Calculated properties

When Mg2CuCsTe3 (No. 131) (temperature: 300) is calculated with Boltzmann equation in PET-MAD, on a structure that the potential relaxed and DFT didn't, the relative coherence contribution to the lattice thermal conductivity at 300 K (BTE, machine-learned potential) is 14.29 %, the proportion of heat-carrying phonon scattering due to 4-phonon interactions at 300 K (Peierls-Boltzmann equation, machine-learning force field) is 16.8 %, the phonon mean free path at which the normalized cumulative κ_L reaches 0.5 (BTE with an MLFF, T = 300 K) is 8.3 nm, the a-axis lattice thermal conductivity at 300 K (BTE, machine-learned potential) is 0.81 W m-1 K-1, the κ_lat along the b axis at 300 K from the phonon Boltzmann equation with a machine-learned potential is 0.81 W m-1 K-1 and the κ_L along c at 300 K (MLIP-BTE) is 0.91 W m-1 K-1.
When BiLa3SrSi3O13 (No. 4) (temperature: 300) is calculated with Boltzmann equation in PET-MAD, on a structure that the potential relaxed and DFT didn't, the relative coherence contribution to the lattice thermal conductivity at 300 K (BTE, machine-learned potential) is 60.04 %, the proportion of heat-carrying phonon scattering due to 4-phonon interactions at 300 K (Peierls-Boltzmann equation, machine-learning force field) is 17.9 %, the phonon mean free path at which the normalized cumulative κ_L reaches 0.5 (BTE with an MLFF, T = 300 K) is 2.2 nm, the a-axis lattice thermal conductivity at 300 K (BTE, machine-learned potential) is 0.84 W m-1 K-1, the κ_lat along the b axis at 300 K from the phonon Boltzmann equation with a machine-learned potential is 0.94 W m-1 K-1 and the κ_L along c at 300 K (MLIP-BTE) is 0.86 W m-1 K-1.